Computed values

Ni5Pd2Cu [P4/mmm], (103) surface by DFT (PBEsol) => work function 5.02 eV